Simulation summary

[HISS] silicon vacancy (V_Si) near the interface of SiO₂ with (001)-oriented Si₀.₅Ge₀.₅ coherently strained to silicon, in the Si₀.₅Ge₀.₅, 7.9 Å away from interface 1, site bonded to 2 germanium and 2 silicon atoms (remark: one site in one model; the same calculation in HSE06 missed its lab check): ε(0/-1) − E_VBM, Si₀.₅Ge₀.₅ = 0.47 eV, ε(-1/-2) − E_VBM, Si₀.₅Ge₀.₅ = 0.78 eV